Relaxed structures from a DFT study of interstitial Li at the As core of the 90° Shockley partial in GaAs (F-43m)

They can include metastable forms and reference structures, such as a clean host or a free molecule. Learned potentials proposed many of the starting structures, and made any amorphous part.

The defect in the dipole's cell (As288Ga288Li, charge -2, net moment 1 μB), relaxed in r2SCAN:
577
Lattice="19.6274 -19.6999 0.0151 21.968 19.6999 -0.0305 0 0 16.0337" pbc="T T T"
As 20.432 -16.834 0.011
Ga 22.717 -15.994 0.014
As 22.622 -13.538 0.008
Ga 17.995 -12.723 0.008
As 10.975 -10.266 0.013
As 17.968 -10.261 0.008
Ga 20.287 -9.44 0.006
As 20.322 -6.983 0.008
Ga 15.7 -6.154 0.001
Ga 22.64 -6.153 0.005
Ga 29.511 -6.18 -0.003
Ga 8.602 -6.126 0.016
As 36.27 -3.797 0.039
As 8.514 -3.665 0.022
As 15.823 -3.695 -0.001
As 22.752 -3.701 0.007
As 29.552 -3.743 0.012
Ga 3.836 -2.872 0.018
Ga 18.183 -2.88 0.006
Ga 25.073 -2.865 0.011
As 18.511 -0.433 0.006
As 25.345 -0.42 0.021
Ga 1.162 0.413 0.025
Ga 20.838 0.413 0.002
As 28.131 2.806 0.022
As 21.137 2.862 0.005
As 14.351 3.005 -0.005
Ga 30.536 3.589 0.029
Ga 23.478 3.69 0.015
Ga 16.638 3.753 0
As 23.583 6.15 0.002
As 30.584 6.087 0.014
As 16.71 6.186 -0.002
Ga 32.922 6.939 -0.004
Ga 19.006 6.992 -0.007
Ga 25.917 6.96 0.009
As 19.03 9.437 -0.01
As 25.952 9.426 -0.002
Ga 14.44 10.213 -0.007
Ga 21.33 10.259 -0.008
Ga 28.276 10.252 -0.004
As 14.423 12.642 -0.003
As 21.3 12.709 -0.012
As 28.255 12.719 -0.011
Ga 16.707 13.468 0.001
Ga 23.6 13.535 -0.013
As 23.506 15.988 -0.015
Ga 18.885 16.797 -0.017
As 3.503 -0.418 0.083
Ga 27.706 0.341 0.132
Ga 7.914 0.414 0.07
Ga 35.983 0.406 0.057
Ga 13.877 0.624 0.268
Ga 11.629 0.622 1.325
Ga 12.18 -6.066 1.944
As 12.24 -3.579 1.859
As 31.933 2.745 1.942
As 10.961 2.943 1.904
Ga 8.706 7.04 1.947
As 16.981 -16.825 2.008
Ga 19.281 -15.994 2.016
As 19.17 -13.538 2.014
As 26.049 -13.49 1.991
Ga 14.51 -12.719 2.014
Ga 21.473 -12.715 2.012
As 21.44 -10.261 2.01
As 14.486 -10.245 2.007
As 28.316 -10.229 1.986
Ga 30.624 -9.452 1.994
Ga 9.818 -9.402 2.022
Ga 16.814 -9.427 2.016
Ga 23.741 -9.427 2.009
As 16.845 -6.963 2.021
As 23.771 -6.981 2.008
As 30.62 -7.025 2
As 9.832 -6.907 2.015
Ga 19.181 -6.154 2.016
Ga 26.078 -6.161 2.001
Ga 32.915 -6.229 2.012
As 32.887 -3.799 2.027
As 5.044 -3.674 2.031
As 19.298 -3.697 2.024
As 26.171 -3.723 2.001
Ga 21.637 -2.866 2.015
Ga 35.13 -2.914 2.023
Ga 14.677 -2.822 1.984
Ga 28.456 -2.841 2.01
As 28.989 -0.487 1.999
As 21.903 -0.415 2.03
Ga 32.621 0.301 1.988
Ga 17.477 0.41 2.03
Ga 24.247 0.412 2.021
Ga 39.358 0.426 1.977
As 4.24 2.877 2.006
As 17.708 2.865 2.003
As 24.623 2.86 2.02
Ga 20.016 3.693 2.008
Ga 27.014 3.651 2.022
Ga 34.246 3.658 1.972
Ga 6.49 3.77 1.966
Ga 13.206 3.832 1.973
As 20.127 6.149 1.998
As 27.081 6.128 2.016
As 34.159 6.133 1.984
As 13.267 6.25 1.997
Ga 29.426 6.941 2.006
Ga 15.575 6.993 2
Ga 22.439 6.978 2.002
As 15.587 9.425 1.999
As 22.479 9.436 1.997
As 29.462 9.429 2
Ga 17.883 10.234 1.999
Ga 24.793 10.265 1.998
As 17.859 12.673 2.001
As 24.775 12.725 1.995
Ga 20.139 13.522 1.991
Ga 27.089 13.563 1.997
As 20.044 15.973 1.987
Ga 22.32 16.809 1.985
As 22.039 19.269 1.99
Ga 7.358 -2.797 2.068
As 15.183 -0.406 2.063
As 34.976 -0.448 2.066
Ga 4.671 0.432 2.075
As 7.053 -0.34 2.212
As 11.751 -0.365 3.651
Ga 11.185 -2.761 3.918
Ga 9.852 3.823 3.933
As 9.846 6.253 3.944
As 20.438 -16.825 4.03
Ga 22.727 -15.99 4.028
As 15.703 -13.529 4.02
As 22.622 -13.538 4.019
Ga 18.015 -12.712 4.023
Ga 24.911 -12.704 4.011
As 10.989 -10.263 4.02
As 17.981 -10.255 4.017
As 24.876 -10.259 4.01
Ga 13.312 -9.396 4.006
Ga 20.297 -9.438 4.016
Ga 27.172 -9.441 3.998
As 20.331 -6.983 4.015
As 27.178 -7.01 4.006
As 13.326 -6.906 3.986
Ga 22.645 -6.152 4.012
Ga 29.481 -6.231 4.006
Ga 15.681 -6.118 4.025
Ga 8.678 -6.013 4.025
As 29.488 -3.822 3.997
As 36.281 -3.757 4.005
As 15.769 -3.651 4.037
As 22.759 -3.703 4.013
As 8.706 -3.502 4.034
Ga 31.741 -2.951 4.016
Ga 3.807 -2.879 4.024
Ga 18.15 -2.861 4.026
Ga 25.081 -2.88 4.006
As 31.494 -0.541 3.979
As 3.48 -0.421 4.031
As 25.362 -0.438 4.004
As 38.346 -0.418 4.014
Ga 27.749 0.211 3.983
Ga 1.16 0.423 4.021
Ga 20.809 0.416 4.048
Ga 36.056 0.445 3.996
As 28.209 2.763 4.007
As 14.278 2.877 3.96
As 21.136 2.865 4.012
As 35.487 2.865 3.986
As 7.57 3.006 3.996
Ga 30.713 3.586 3.955
Ga 16.578 3.684 4
Ga 23.475 3.696 4.01
Ga 37.792 3.713 3.997
As 16.682 6.136 3.999
As 30.63 6.074 3.993
As 23.589 6.159 4.003
Ga 32.966 6.944 3.99
Ga 12.139 7.043 3.998
Ga 18.985 6.956 4.002
Ga 25.921 6.985 4.001
As 19.021 9.406 3.999
As 12.135 9.469 3.996
As 25.971 9.455 3.998
Ga 14.444 10.235 3.997
Ga 21.318 10.246 3.999
Ga 28.301 10.297 3.994
As 14.431 12.666 3.995
As 21.291 12.7 3.997
As 28.313 12.782 3.994
Ga 16.711 13.499 3.995
Ga 23.589 13.529 3.996
As 23.484 15.983 3.995
Ga 18.906 16.815 3.995
As 18.469 -0.414 4.086
Ga 14.048 0.405 4.054
Ga 8.073 0.621 4.289
Li 30.126 1.187 5.083
Ga 10.317 0.615 5.34
As 35.02 -0.459 5.946
As 10.94 2.939 5.912
Ga 19.282 -15.998 6.046
As 19.17 -13.541 6.034
As 26.044 -13.491 6.031
Ga 14.507 -12.724 6.023
Ga 21.473 -12.719 6.029
As 14.484 -10.25 6.009
As 21.437 -10.265 6.024
As 28.317 -10.237 6
Ga 9.817 -9.405 6.019
Ga 16.815 -9.436 6.021
Ga 23.738 -9.432 6.014
Ga 30.62 -9.444 6.016
As 16.851 -6.974 6.016
As 23.762 -6.987 6.019
As 30.618 -7.019 6.015
As 9.83 -6.911 6.026
Ga 19.186 -6.16 6.019
Ga 26.067 -6.172 6.013
Ga 32.916 -6.232 6.009
Ga 12.175 -6.067 6.011
As 32.891 -3.802 5.995
As 5.018 -3.699 6.019
As 19.306 -3.705 6.017
As 26.146 -3.737 6.022
As 12.227 -3.576 6.009
Ga 21.645 -2.872 6.017
Ga 28.447 -2.934 6.005
Ga 35.139 -2.927 5.993
Ga 7.321 -2.818 6.019
As 21.946 -0.424 6.021
Ga 32.682 0.247 6.004
Ga 24.277 0.417 6.004
Ga 39.38 0.424 6.047
As 4.229 2.884 6.026
As 17.683 2.858 6.012
As 24.626 2.865 5.999
Ga 13.23 3.734 5.971
Ga 20.004 3.682 6.01
Ga 27.011 3.66 5.974
Ga 34.28 3.651 6.005
Ga 6.492 3.769 6.027
As 20.12 6.141 6.008
As 27.079 6.135 5.991
As 34.153 6.125 6.001
As 13.255 6.181 5.987
Ga 29.424 6.939 5.984
Ga 8.709 7.027 5.966
Ga 15.558 6.97 5.997
Ga 22.434 6.972 6.003
As 15.581 9.409 5.994
As 22.474 9.43 6.002
As 29.461 9.428 5.987
Ga 17.879 10.226 5.997
Ga 24.788 10.256 5.998
As 17.858 12.669 5.99
As 24.764 12.714 5.998
Ga 20.14 13.522 6.002
Ga 27.076 13.545 5.991
As 20.048 15.975 6.002
Ga 22.326 16.816 6.008
As 22.078 19.28 6.026
As 16.981 -16.828 6.051
Ga 14.634 -2.793 6.064
As 28.818 -0.566 6.074
As 6.776 -0.402 6.104
Ga 4.49 0.425 6.069
Ga 17.299 0.416 6.084
As 31.94 2.761 6.05
As 14.908 -0.34 6.205
As 10.206 -0.39 7.652
Ga 10.825 -2.785 7.919
Ga 27.643 0.354 7.946
Ga 9.871 3.79 7.931
Ga 22.716 -15.995 8.048
As 15.677 -13.55 8.038
As 22.621 -13.539 8.036
Ga 17.994 -12.724 8.038
Ga 24.901 -12.67 8.024
As 10.974 -10.269 8.026
As 17.966 -10.263 8.032
As 24.879 -10.23 8.021
Ga 13.309 -9.44 8.018
Ga 20.285 -9.442 8.029
Ga 27.183 -9.42 8.005
As 13.352 -6.96 7.995
As 20.319 -6.985 8.03
As 27.205 -6.981 8.014
Ga 15.699 -6.155 8.024
Ga 22.637 -6.156 8.026
Ga 29.514 -6.191 8.026
Ga 8.602 -6.125 8.03
As 29.56 -3.755 8.019
As 36.274 -3.801 7.981
As 8.514 -3.664 8.037
As 15.822 -3.696 8.021
As 22.746 -3.703 8.032
Ga 3.834 -2.872 8.041
Ga 18.183 -2.88 8.027
Ga 25.066 -2.869 8.021
As 18.51 -0.434 8.025
As 25.305 -0.421 8.035
Ga 20.838 0.413 8.016
Ga 35.994 0.404 7.965
As 28.119 2.811 7.985
As 35.437 2.827 8.039
As 7.629 2.891 8.005
As 21.134 2.862 8.012
As 14.35 3.004 8.009
Ga 30.534 3.596 7.975
Ga 23.474 3.69 8
Ga 37.754 3.687 8.036
Ga 16.637 3.752 8.012
As 30.579 6.09 7.981
As 9.841 6.222 7.965
As 16.71 6.185 8.005
As 23.582 6.15 8.005
Ga 32.921 6.935 7.993
Ga 12.138 7.007 7.99
Ga 19.006 6.991 8.01
Ga 25.915 6.964 7.996
As 12.133 9.437 7.996
As 19.03 9.437 8.008
As 25.951 9.428 8
Ga 14.44 10.211 7.995
Ga 21.33 10.258 8.006
Ga 28.276 10.251 7.994
As 14.425 12.64 7.993
As 21.299 12.709 8.007
As 28.255 12.719 7.997
Ga 16.71 13.464 7.991
Ga 23.599 13.535 8.007
As 23.505 15.988 8.011
Ga 18.888 16.795 8.007
As 20.43 -16.834 8.06
Ga 31.873 -3.034 8.066
As 3.498 -0.418 8.119
As 38.291 -0.441 8.05
Ga 1.157 0.412 8.098
Ga 7.917 0.415 8.085
As 32.435 -0.649 8.347
Ga 13.88 0.622 8.282
Ga 11.63 0.621 9.341
As 34.628 -0.648 9.684
As 12.237 -3.579 9.877
As 10.963 2.94 9.918
As 19.15 -13.561 10.043
As 26.048 -13.495 10.011
Ga 14.445 -12.787 10.039
Ga 21.457 -12.724 10.038
As 14.456 -10.294 10.032
As 21.435 -10.268 10.031
As 28.308 -10.24 10.007
Ga 16.788 -9.458 10.038
Ga 30.614 -9.478 10.019
Ga 9.814 -9.407 10.035
Ga 23.74 -9.425 10.029
As 30.607 -7.054 10.025
As 16.833 -6.986 10.043
As 23.777 -6.975 10.027
As 9.83 -6.911 10.03
Ga 32.917 -6.342 10.04
Ga 19.169 -6.168 10.037
Ga 12.176 -6.067 9.964
Ga 26.087 -6.148 10.018
As 5.045 -3.682 10.048
As 19.291 -3.707 10.046
As 26.185 -3.697 10.021
Ga 35.131 -3.042 9.985
Ga 21.63 -2.87 10.038
Ga 28.5 -2.883 10.019
Ga 14.674 -2.823 10.003
As 28.716 -0.429 9.988
Ga 17.478 0.414 10.049
Ga 24.23 0.424 10.038
Ga 31.021 0.384 10.02
As 31.62 2.794 10.014
As 4.248 2.872 10.029
As 17.711 2.868 10.018
As 24.597 2.869 10.014
Ga 34.059 3.555 10.005
Ga 20.022 3.694 10.023
Ga 26.968 3.676 9.992
Ga 6.494 3.766 9.986
Ga 13.209 3.829 9.988
As 27.068 6.144 10.003
As 34.071 6.06 9.997
As 13.269 6.245 10.012
As 20.129 6.15 10.015
Ga 8.704 7.031 9.967
Ga 15.58 6.984 10.009
Ga 22.444 6.976 10.014
Ga 29.413 6.953 9.992
As 15.59 9.413 10
As 22.48 9.434 10.012
As 29.455 9.436 9.998
Ga 17.879 10.243 10.014
Ga 24.797 10.257 10.01
As 17.846 12.686 10.013
As 24.775 12.718 10.012
Ga 20.132 13.521 10.01
Ga 27.091 13.554 10.012
As 20.032 15.964 10.015
Ga 22.307 16.805 10.01
As 21.982 19.256 10.037
As 16.951 -16.892 10.062
Ga 19.248 -16.018 10.064
As 32.906 -3.939 10.055
Ga 7.359 -2.802 10.085
As 15.182 -0.406 10.083
As 21.893 -0.417 10.051
Ga 4.678 0.427 10.101
As 7.06 -0.344 10.228
Ga 39.246 0.334 10.155
As 11.751 -0.366 11.67
Ga 11.183 -2.762 11.935
As 20.448 -16.843 12.047
Ga 22.73 -15.991 12.044
As 15.598 -13.672 12.039
As 22.624 -13.539 12.036
Ga 17.935 -12.792 12.04
Ga 24.913 -12.698 12.028
As 10.971 -10.279 12.037
As 17.942 -10.314 12.035
As 24.884 -10.248 12.027
Ga 20.267 -9.469 12.033
Ga 13.293 -9.414 12.024
Ga 27.182 -9.421 12.015
As 20.32 -7.005 12.032
As 27.202 -6.978 12.023
As 13.319 -6.919 12.003
Ga 22.639 -6.158 12.03
Ga 29.509 -6.19 12.025
Ga 15.672 -6.128 12.042
Ga 8.677 -6.019 12.041
As 22.765 -3.702 12.031
As 29.563 -3.744 12.026
As 36.285 -3.741 12.029
Ga 31.862 -2.971 12.026
Ga 3.804 -2.888 12.041
Ga 18.143 -2.864 12.044
Ga 25.09 -2.863 12.029
As 31.996 -0.5 12.02
As 37.942 -0.464 12.042
As 3.478 -0.431 12.046
As 25.358 -0.411 12.028
Ga 34.325 0.321 12.025
Ga 1.15 0.398 12.039
Ga 27.696 0.417 12.031
As 35.182 2.682 12.016
As 14.283 2.878 11.977
As 21.139 2.865 12.031
As 28.083 2.861 12.023
As 7.577 2.999 12.013
Ga 37.644 3.519 12.017
Ga 16.583 3.686 12.018
Ga 23.479 3.7 12.029
Ga 30.465 3.662 12.019
Ga 9.857 3.816 11.95
As 16.684 6.139 12.016
As 30.557 6.131 12.014
As 9.847 6.243 11.961
As 23.592 6.161 12.021
Ga 32.912 6.922 12.011
Ga 12.14 7.029 12.015
Ga 18.987 6.962 12.02
Ga 25.927 6.977 12.019
As 12.136 9.45 12.014
As 19.017 9.414 12.016
As 25.972 9.448 12.015
Ga 14.457 10.181 12.015
Ga 21.319 10.244 12.016
Ga 28.303 10.285 12.011
As 14.449 12.595 12.014
As 21.286 12.696 12.014
As 28.314 12.772 12.01
Ga 16.697 13.511 12.014
Ga 23.587 13.52 12.013
As 23.481 15.972 12.013
Ga 18.918 16.88 12.015
As 15.764 -3.658 12.054
As 8.706 -3.508 12.05
As 18.466 -0.415 12.106
Ga 14.049 0.408 12.074
Ga 20.807 0.416 12.071
Ga 8.081 0.615 12.302
Ga 10.326 0.613 13.367
Ga 39.273 0.334 13.913
As 10.944 2.937 13.931
As 16.956 -16.893 14.034
Ga 19.252 -16.02 14.032
As 19.153 -13.562 14.038
As 26.044 -13.496 14.044
Ga 14.444 -12.786 14.033
Ga 21.46 -12.725 14.036
As 14.458 -10.295 14.02
As 21.436 -10.268 14.036
As 28.309 -10.247 14.014
Ga 16.79 -9.464 14.033
Ga 30.608 -9.465 14.027
Ga 9.813 -9.407 14.04
Ga 23.74 -9.423 14.027
As 16.841 -6.995 14.028
As 23.776 -6.973 14.033
As 30.603 -7.043 14.029
As 9.828 -6.913 14.044
Ga 32.914 -6.339 14.014
Ga 19.176 -6.172 14.032
Ga 12.173 -6.068 14.025
Ga 26.086 -6.142 14.029
As 32.903 -3.936 14
As 5.02 -3.707 14.034
As 19.303 -3.714 14.03
As 26.185 -3.693 14.036
As 12.225 -3.576 14.025
Ga 21.642 -2.875 14.033
Ga 28.504 -2.883 14.036
Ga 7.323 -2.824 14.035
As 21.949 -0.426 14.044
Ga 24.28 0.422 14.044
Ga 31.015 0.382 14.017
As 31.62 2.792 14.019
As 4.238 2.88 14.035
As 17.687 2.861 14.032
As 24.608 2.871 14.04
Ga 34.06 3.555 14.026
Ga 13.234 3.732 13.991
Ga 20.01 3.684 14.031
Ga 6.498 3.766 14.041
As 20.123 6.143 14.025
As 27.071 6.146 14.034
As 34.07 6.06 14.026
As 13.258 6.177 14.007
Ga 8.706 7.019 13.979
Ga 15.562 6.963 14.022
Ga 22.439 6.969 14.026
Ga 29.416 6.953 14.039
As 15.585 9.399 14.027
As 22.476 9.427 14.021
As 29.455 9.437 14.025
Ga 17.874 10.237 14.018
Ga 24.792 10.246 14.021
As 17.846 12.683 14.016
As 24.766 12.705 14.016
Ga 20.133 13.522 14.019
Ga 27.078 13.537 14.009
As 20.037 15.967 14.012
Ga 22.314 16.811 14.018
As 22.024 19.266 14.017
Ga 35.127 -3.038 14.069
Ga 14.632 -2.792 14.08
As 6.786 -0.407 14.118
As 28.711 -0.428 14.076
Ga 4.501 0.422 14.072
Ga 17.298 0.419 14.103
Ga 26.975 3.677 14.059
As 14.906 -0.338 14.224
As 34.62 -0.644 14.368
As 32.421 -0.65 15.696
As 10.202 -0.392 15.675
Ga 10.825 -2.787 15.936
Ga 9.871 3.79 15.949
As 15.678 -13.548 16.036
Ga 24.902 -12.669 16.034
As 24.88 -10.229 16.034
Ga 13.309 -9.438 16.026
Ga 27.183 -9.417 16.018
As 13.352 -6.959 16.006
As 27.206 -6.978 16.028
Ga 31.865 -3.034 15.988
As 38.282 -0.44 16.005
As 35.439 2.831 15.992
As 7.629 2.89 16.023
Ga 37.754 3.689 15.992
As 9.841 6.222 15.98
Ga 12.138 7.007 16.006
As 12.133 9.438 16.01
